Task: estimate the LAK ΔSCF on r2SCAN geometries result for an O atom (bonded to 1 Al at 1.84 Å and 2 Hf at 2.01 to 2.15 Å; bonded to the added Al; 4.4 Å into the amorphous HfO2 from the electrode's outer plane) at Al on N's site (2.6 Å into the amorphous HfO2 from the electrode's outer plane) in a stack of amorphous HfO2 capacitor with TiN(001) electrodes (remark: atoms' shifts narrowly missed their lab check; one small model of the interface; the stack has a lower, rebuilt form; includes a wider rearrangement of the stack; atoms move off their sites).
Answer: O 1s BE shift vs. the same atom without the defect 1.20 eV

Q: What does LAK ΔSCF on r2SCAN geometries give for an O atom (bonded to 4 Hf at 2.18 to 2.33 Å; 2.2 Å from the defect's centre; 4.6 Å into the amorphous HfO2 from the electrode's outer plane) at an O vacancy (3.3 Å into the amorphous HfO2 from the electrode's outer plane) in a stack of amorphous HfO2 between Ru(0001) electrodes (remark: atoms' shifts narrowly missed their lab check; one small model of the interface; the stack has a lower, rebuilt form)?
A: The O 1s BE shift vs. the same atom without the defect is 0.36 eV.

Task: estimate the HSE06 ΔSCF on r2SCAN geometries result for O on C's site next to O on C's site in C (Fd-3m) (charge -2, atom: O with 2 C at 1.36 to 1.37 Å, part of the defect) (remark: such values missed their lab check).
Answer: O 1s core-level shift with respect to the oxygen interstitial in the 0 charge state -2.13 eV

Task: estimate the HSE06 ΔSCF on r2SCAN geometries result for an O atom (neighbours In at 2.06 Å (which has 5 O), In at 2.09 Å (6 O), In at 2.10 Å (5 O)) in amorphous In-Ga-Zn oxide (In:Ga:Zn = 10:1:1) (defect-free, quenched sample 1) (remark: not checked against measurements; a learned potential made the glass).
Answer: O 1s core-level shift (CLS) from the mean O binding energy in the pristine film 0.01 eV

Q: What does LAK ΔSCF on r2SCAN geometries give for an O atom (of a hydroxyl; neighbours Ga at 1.87 Å (which has 4 O), Ga at 1.90 Å (4 O); H at 1.000 Å; 1.0 Å from the defect) at interstitial H (charge +1; as a hydroxyl; nearest metals Ga at 2.5 Å, Ga at 2.5 Å, Zn at 2.6 Å, In at 2.9 Å and In at 3.2 Å) in low-density amorphous structure of InGaZnO4 at 4.75 grams per cubic centimetre (remark: a learned potential made the glass; the structure isn't a minimum in HSE06; without the cell's charged background, about 0.2 eV higher per unit of positive charge)?
A: The O 1s core-level shift (CLS) from the mean O binding energy in the pristine film is 2.12 eV.

Q: What does r2SCAN ΔSCF give for an O atom (neighbours In at 2.05 Å (which has 4 O), In at 2.12 Å (6 O), In at 2.20 Å (5 O); 2.12 Å from the defect) at an O vacancy (charge +2; the missing O was bonded to 4 In; nearest metals In at 2.2 Å, In at 2.5 Å, In at 2.9 Å, In at 3.0 Å and In at 3.6 Å) in amorphous In2O3 (remark: not checked against measurements; a learned potential made the glass; without the cell's charged background, about 0.2 eV higher per unit of positive charge)?
A: The O 1s core-level shift (CLS) from the mean O binding energy in the pristine film is 0.56 eV.

Q: What does HSE06 ΔSCF give for an O atom (bonded to 2 Al at 1.80 to 1.81 Å and 1 Ga at 2.05 Å; 1.5 Å from the defect's centre; 0.8 Å into the amorphous Al2O3 from the interface at the Ga face (0001) of GaN) at an O vacancy (charge +2; 0.8 Å into the amorphous Al2O3 from the interface at the Ga face (0001) of GaN) in a stack of Al2O3/GaN(0001) stack (remark: atoms' shifts narrowly missed their lab check; one small model of the interface; the glass has partly ordered; includes a wider rearrangement of the stack)?
A: The O 1s BE shift vs. the same atom without the defect is 1.77 eV.

Task: estimate the PBEsol ΔSCF on r2SCAN+rVV10 geometries result for an O atom (bonded to C, and to Si and Ti of the surface) of intact adsorbed CF3COOH on clean C54-TiSi2(001) slab (adsorbed at a surface density of 0.64 × 10¹⁴ per cm²) (remark: not checked against measurements; the thin slab distorts; the surface is metastable, as it has a lower form).
Answer: ΔEB(O 1s) relative to C-bonded O in CF3COOH gas with the surface's pre-adsorption work function added -3.23 eV